Simulation summary

compound  system  functional  remark  Hf 4f7/2 BE (vs. E_vac of the adsorbate-free surface, one-point calibration to experiment) [eV]
HfO2(-111) (monoclinic, fluorinated, F coverage 18.3 nm⁻²)  surface Hf atom (bonded to 7 O and F; 5.5 Å below the adsorbate-free surface's top heavy atom) beside intact adsorbed HfI4, coverage 0.76 per nm²  PBEsol ΔSCF on r2SCAN+rVV10 geometries  its lab check passed, but had no case like this; the surface is metastable, as it has a lower form; its calibration, in a metal, may not carry over; at best metastable, as a reacted form is lower; a bond of the surface opens; less sure for a transition metal in a compound  23.22
F-terminated α-cristobalite SiO2(101) (4.9 F/nm²)  Hf atom (bonded to 4 N, and to F of the surface) of intact adsorbed Hf(NEtMe)4, coverage 0.61 per nm²  HSE06 ΔSCF on r2SCAN+rVV10 geometries  its lab check passed, but had no case like this; its calibration, in a metal, may not carry over; less sure for a transition metal in a compound  21.34